At the r2SCAN+rVV10 level, SrBeSi (space group P6̄m2) shows an energy of formation of -0.33 eV per atom.
At the DFT (PBEsol) level, LiAl3 (space group P63/mmc) shows an energy of formation of -0.06 eV per atom.
According to DFT (r2SCAN), HgCdV₄O₁₂ (space group P1̄) has an energy of formation of -2.17 eV per atom.
According to DFT (r2SCAN), ZrNi₂Ga₅ (space group I4/mmm) has an energy of formation of -0.47 eV per atom.
According to r2SCAN+rVV10, Sr₃Hg₆Cd₅Te₂ (space group R3̄m) has an energy of formation of -0.61 eV per atom.
At the r2SCAN+rVV10 level, Sc2BC2 (space group I4/mmm) shows an energy of formation of -0.72 eV per atom.
At the r2SCAN+D4 level, (NO₂)BrF₆ (space group R3̄) shows an energy of formation of -0.80 eV per atom.
According to r2SCAN+rVV10, Tl₃PbBi (space group I4mm) has an energy of formation of 0.00 eV per atom.
At the r2SCAN+rVV10 level, Sr3SnS (space group Pnma) shows an energy of formation of -1.40 eV per atom.
At the r2SCAN+rVV10 level, NaNbO₃ (space group R3m) shows an energy of formation of -2.75 eV per atom. Measurements on NaNbO3 (Pbcm) find a formation enthalpy of -1315.9 kJ/mol (298 K).
At the DFT (r2SCAN) level, Co-åkermanite (Ca₂CoSi₂O₇) shows an energy of formation of -2.89 eV per atom.
According to r2SCAN+rVV10, GeSb (space group P3̄m1) has an energy of formation of 0.18 eV per atom.